{"formula": "CuAuSrGe2 (100) surface", "sg": "I-4m2, tetragonal", "case": "10.9-Å-thick slab", "xc": "HSEsol", "remark": "doubtful: it includes the strain energy of another functional's geometry", "surface formation energy [J/m2]": 1.1}
{"formula": "InZn3Ag3 (0001) surface", "sg": "P6_3/m, hexagonal", "case": "11.6-Å-thick slab", "xc": "HSE", "remark": "doubtful: it includes the strain energy of another functional's geometry", "surface formation energy [J/m2]": 0.7}
{"formula": "Co8Ti (100) surface", "sg": "I4/mmm, tetragonal", "case": "11.2-Å-thick slab", "xc": "MEAM (force field)", "surface formation energy [J/m2]": 2.3}
{"formula": "GaAlBAs3", "sg": "Imm2", "case": "(100) surface, 7.5 Å film", "xc": "HISS", "remark": "doubtful: it includes the strain energy of another functional's geometry", "surface formation energy [J/m2]": 0.8}
{"formula": "AuCoBaP (100) surface", "sg": "P4/nmm, tetragonal", "case": "7.6-Å-thick slab", "xc": "LDA", "remark": "doubtful: it includes the strain energy of another functional's geometry", "surface formation energy [J/m2]": 1.1}
{"formula": "Al2GaSb3 (010) surface", "sg": "Cc, monoclinic", "case": "6.5-Å-thick slab", "xc": "r²SCAN+D4", "remark": "doubtful: it includes the strain energy of another functional's geometry", "surface formation energy [J/m2]": 0.7}
{"formula": "GaNi2Ge2 (100) surface", "sg": "Pmmn, orthorhombic", "case": "6.0-Å-thick slab", "xc": "GGA-PBEsol", "surface formation energy [J/m2]": 1.0}
{"formula": "PdIrSi2 (010) surface", "sg": "P2_1/m, monoclinic", "case": "10.5-Å-thick slab", "xc": "PET-OMat-S (machine-learned potential)", "surface formation energy [J/m2]": 1.6}
{"formula": "CaBaAs2 (11-20) surface", "sg": "P-6m2, hexagonal", "case": "11.8-Å-thick slab", "xc": "r²SCAN", "surface formation energy [J/m2]": 0.8}
{"formula": "DyAgSi", "sg": "P-62m", "case": "(10-10) surface, 6.0 Å film", "xc": "MACE-MPA-0 (machine-learned potential)", "surface formation energy [J/m2]": 1.4}
{"formula": "ScSeS (010) surface", "sg": "P-1, triclinic", "case": "9.6-Å-thick slab", "xc": "LDA", "remark": "doubtful: it includes the strain energy of another functional's geometry", "surface formation energy [J/m2]": 0.5}
{"formula": "Ti3Sb (101) surface", "sg": "I4/mcm, tetragonal", "case": "11.6-Å-thick slab", "xc": "MS-PBEl", "remark": "doubtful: it includes the strain energy of another functional's geometry", "surface formation energy [J/m2]": 1.6}
{"formula": "CoCrAs2", "sg": "Pmn21", "case": "(010) surface, 10.7 Å film", "xc": "MACE-MPA-0 (machine-learned potential)", "surface formation energy [J/m2]": 1.5}
{"formula": "InRuZrSc (110) surface", "sg": "P4mm, tetragonal", "case": "6.8-Å-thick slab", "xc": "LDA", "remark": "doubtful: it includes the strain energy of another functional's geometry", "surface formation energy [J/m2]": 1.8}
{"formula": "CuIrMg3 (100) surface", "sg": "Cmcm, orthorhombic", "case": "8.9-Å-thick slab", "xc": "MS-B86bl", "remark": "doubtful: it includes the strain energy of another functional's geometry", "surface formation energy [J/m2]": 1.1}
{"formula": "In3PSb2 (010) surface", "sg": "Cm, monoclinic", "case": "20.1-Å-thick slab", "xc": "WC", "remark": "doubtful: it includes the strain energy of another functional's geometry", "surface formation energy [J/m2]": 0.5}
{"formula": "Ru5Nb2Ti3 (110) surface", "sg": "P4/mmm, tetragonal", "case": "4.3-Å-thick slab", "xc": "r²SCAN", "surface formation energy [J/m2]": 2.3}
{"formula": "Al2NiSc (001) surface", "sg": "Cmcm, orthorhombic", "case": "13.3-Å-thick slab", "xc": "GGA-PBEsol", "surface formation energy [J/m2]": 2.1}
{"formula": "Zn2CaRb2S4 (010) surface", "sg": "C2/m, monoclinic", "case": "7.9-Å-thick slab", "xc": "HSE", "surface formation energy [J/m2]": 0.6}
{"formula": "Ag2Pd5Zr (100) surface", "sg": "I4/mmm, tetragonal", "case": "6.0-Å-thick slab", "xc": "r²SCAN", "surface formation energy [J/m2]": 1.7}
{"formula": "B1 UAs (001) surface", "case": "11.4-Å-thick slab", "xc": "rVV10", "remark": "doubtful: it includes the strain energy of another functional's geometry", "surface formation energy [J/m2]": 1.0}
{"formula": "In3Cu2Au3Pd (10-10) surface", "sg": "P-62m, hexagonal", "case": "13.2-Å-thick slab", "xc": "vdW-DF3-opt1", "remark": "doubtful: it includes the strain energy of another functional's geometry", "surface formation energy [J/m2]": 1.1}
{"formula": "Ti3Ir2Pd", "sg": "P4/mmm", "case": "(110) surface, 8.1 Å film", "xc": "HSE", "remark": "doubtful: it includes the strain energy of another functional's geometry", "surface formation energy [J/m2]": 2.0}
{"formula": "GaIn3ScN5 (11-20) surface", "sg": "R3m, rhombohedral", "case": "5.2-Å-thick slab", "xc": "GGA-PBEsol", "surface formation energy [J/m2]": 1.5}
{"formula": "Ni3B", "sg": "I-4", "case": "(110) surface, 11.8 Å film", "xc": "LDA", "remark": "doubtful: it includes the strain energy of another functional's geometry", "surface formation energy [J/m2]": 2.6}
{"formula": "Zn2AgSc (110) surface", "sg": "Fm-3m, cubic", "case": "18.0-Å-thick slab", "xc": "r²SCAN", "surface formation energy [J/m2]": 1.3}
{"formula": "Pb4S2SeTe (10-10) surface", "sg": "R-3m, rhombohedral", "case": "6.2-Å-thick slab", "xc": "GGA-PBEsol", "surface formation energy [J/m2]": 0.4}
{"formula": "ZnCo2Hf2 (100) surface", "sg": "Immm, orthorhombic", "case": "8.0-Å-thick slab", "xc": "r²SCAN", "surface formation energy [J/m2]": 2.2}
{"formula": "InAg2 (101) surface", "sg": "I4_1/amd, tetragonal", "case": "8.2-Å-thick slab", "xc": "vdW-DF2", "remark": "doubtful: it includes the strain energy of another functional's geometry", "surface formation energy [J/m2]": 0.3}
{"formula": "Al2GaAg3 (010) surface", "sg": "Pmmn, orthorhombic", "case": "8.7-Å-thick slab", "xc": "GGA-PBEsol", "surface formation energy [J/m2]": 1.1}
{"formula": "In2Au5Sb2 (10-10) surface", "sg": "P-3m1, trigonal", "case": "14.2-Å-thick slab", "xc": "GGA-PBEsol", "surface formation energy [J/m2]": 0.4}
{"formula": "Ga2Os (001) surface", "sg": "Fddd, orthorhombic", "case": "8.7-Å-thick slab", "xc": "r²SCAN", "surface formation energy [J/m2]": 2.0}